[PBEsol] Zr2TiNi2Si3 [Cmc21]: density of electronic states g(E) within roughly 0.4 eV on either side of the Fermi level = 0.600 states/eV per atom
[PBEsol] SmPt2Zn2 [P4/mmm], +1.6% biaxial strain parallel to (110), zero out-of-plane strain: near-EF spin polarization = 84.67 %, mean in-plane stress σ∥ (positive = tensile) = 4.094 GPa
[PBEsol] Co2In [P63/mmc]: heat of formation = 0.31 eV atom⁻¹
[PBEsol] InGaP2 [P3m1], +0.75% (0001) biaxial strain: V/N = 23.0 A^3/atom
[r2SCAN+rVV10] In2B2Sb3As [P3m1]: density = 5.912 g/cm³, nearest-neighbor distance averaged over all atoms = 2.362 Å, a = 4.016 Å, unit-cell parameter c = 13.90 Å, mean first-shell distance at the Sb site = 2.403 Å
[r²SCAN] SrCu3O4 [P4/mmm]: density of electronic states g(E) within roughly 0.2 eV on either side of the Fermi level = 0.257 states/eV per atom, max. atomic spin moment ms = 0.560 μ_B
[HSE06] GdCo2Ge2 [I4/mmm], with the lattice vectors of NpCo2Ge2 (remark: doubtful: the cell isn't fully relaxed): density of electronic states g(E) within roughly 0.2 eV on either side of the Fermi level = 0.225 states/eV per atom, near-EF spin polarization = 6.53 %, max. atomic spin moment ms = 7.189 μ_B
[r²SCAN] BaAuP [P-6m2], +1% uniaxial strain parallel to [0001]: calculated bandgap = 0.00 eV